| compound | symmetry | case | theory | remark | result | measured |
|---|---|---|---|---|---|---|
| CGeSi(010) | #44 | d$_{slab}$ = 6.9 Å | PBEsol | - | workfunction 4.72 eV | - |
| α-GaHO$_{2}$(010) | - | d$_{slab}$ = 4.5 Å | PBE | - | valence band maximum below the vacuum level 8.41 eV | - |
| CoCu$_{2}$ | #225 | - | MEAM (force field) | - | polycrystalline P-wave velocity 4.801 km s⁻¹; isotropic aggregate V$_{S}$ 2.585 km s⁻¹; Debye temperature from elastic wave velocities 356.7 K | - |
| CaPbTe$_{2}$ | #166 | - | PET-OMat-S (machine-learned potential) | - | C44 31.07 GPa | - |
| As$_{4}$CrI$_{4}$Mo$_{2}$W | - | 2D form | LDA | - | average nearest-neighbor distance 2.571 Å; vertical distance between the top and bottom atoms 10.08 Å; cell length a 3.360 Å; b 6.054 Å; average distance between W and its 8 nearest neighbours 2.677 Å; average distance between Cr and its 8 nearest neighbours 2.614 Å | - |
| MoSi$_{6}$W$_{2}$(001) | #21 | d$_{slab}$ = 13.2 Å | r²SCAN | doubtful: it includes the strain energy of another functional's geometry | specific surface energy 2.14 J/m2 | - |
| α-cristobalite silicon dioxide(100) | - | d$_{slab}$ = 7.6 Å | HSE06 | - | calculated E$_{g}$ 7.38 eV | bulk SiO2 (amorphous, fused silica): band gap 8.9 eV |
| SeTe$_{2}$(100) | #5 | d$_{slab}$ = 7.2 Å | LDA+SOC | - | valence band maximum below the vacuum level 4.90 eV | - |
| Ge$_{2}$Sn(100) | #12 | 12.6-Å-thick slab passivated with hydrogen | PBEsol | - | electron affinity (EA) 4.09 eV | - |
| ordered Al$_{0.75}$Ga$_{0.25}$Sb | #215 | - | PBE+D3(BJ) | - | isotropic aggregate V$_{S}$ 2.550 km s⁻¹; Debye temperature from elastic wave velocities 274.6 K | - |
| CCr$_{2}$NNb$_{2}$(110) | #99 | d$_{slab}$ = 6.4 Å | PBEsol | - | workfunction 4.12 eV | - |
| CsO$_{7}$Pb$_{2}$RbSn$_{2}$ | #143 | - | MACE-MPA-0 (machine-learned potential) | - | E$_{f}$ -1.57 eV per atom | - |
| ordered Al$_{0.5}$In$_{0.25}$Ga$_{0.25}$P | #111 | - | GFN1-xTB (tight binding) | - | highest Gamma-point phonon wavenumber of the calculated cell 370.4 cm⁻¹ | - |
| ordered WSe$_{1.25}$Te$_{0.75}$ | #156 | point defect $\mathrm{Sb_{W}}$ (site 2 of 4), sublattice concentration 1/12 | PBE | doubtful: it includes the strain energy of another functional's geometry | substitutional energy 3.33 eV | - |
| SbScSeTe$_{2}$ | - | 2D form | rSCAN | doubtful | electron affinity (EA) 5.11 eV | - |
| 6H-carborundum | - | point defect $\mathrm{P_{Si}}$ (site 1 of 3), sublattice concentration 1/24 | PBEsol | doubtful | total magnetic moment per cell 0.246 μ_B; highest spin magnetic moment among all atomic sites 0.013 μ_B | - |
| PtSSn | #198 | point defect $\mathrm{As_{S}}$, sublattice concentration 1/8 | PBEsol | - | substitutional energy 0.90 eV | - |
| Al$_{5}$GaN$_{6}$(10-10) | #157 | d$_{slab}$ = 9.4 Å | PET-OMAD-S (machine-learned potential) | - | specific surface energy 2.35 J/m2 | - |
| rutile germanium oxide(100) | - | d$_{slab}$ = 4.5 Å | WC | - | valence band maximum below the vacuum level 8.59 eV | - |
| Ga$_{2}$NP(11-20) | #156 | d$_{slab}$ = 3.6 Å | PBE | - | specific surface energy 0.24 J/m2 | - |
| α-magnesium dichloride | - | 2D form, 1-layer | PBE+D3(BJ) | - | electron affinity (EA) 2.13 eV | - |
| titanium(IV) sulfide | #164 | 2D form, 4-layer-thick film | LDA | - | workfunction 6.09 eV | - |
| ordered Cd$_{1.5}$Hg$_{1.5}$Zn$_{2}$BeS$_{6}$ | #8 | - | PBE | - | ΔH$_{mix}$ relative to CdHgZn$_{2}$S$_{4}$ (P3m1) and CdHgBe$_{2}$S$_{4}$ (P3m1) -2.752 meV/atom | - |
| ordered W$_{0.25}$Mo$_{0.75}$N | #164 | point defect $\mathrm{Mo_{W}}^{×}$, vs. pure elements, 32 atoms/cell | PBEsol | - | formation energy -0.57 eV | - |